When the α-HgNa (001) surface (10.3 Å thick film) is calculated with DFT (LDA) (remark: doubtful: it includes the strain energy of another functional's geometry), the E_surf is 0.40 J m⁻².
We ran DFT-PBEsol on a film, in (100) orientation, of NNiSiY (~7 Å thick, indexed on the ordered crystal's axes) and found that its electronic DOS in a window of about ±0.2 eV centered on the Fermi energy is 0.564 states/eV per atom.
When Ni substituting for Mn in tetragonal CuGaMn₄Se₈ (space group I-4m2) (1 of 8 replaced) is calculated with DFT-r2SCAN, the electronic DOS in a window of about ±0.4 eV centered on the Fermi energy is 0.349 states/eV per atom, the degree of spin polarisation around EF is 93.03 %, the net spin magnetisation per cell is 28.97 μ_B and the largest local spin magnetic moment μ_spin is 4.113 μ_B.
We ran DFT-HSE06 on the orthorhombic Al₂CoO₈Te (010) surface (space group Cmmm) (9.5 Å thick film) and found that its magnetic moment per atom is 0.08 Bohr magnetons per atom.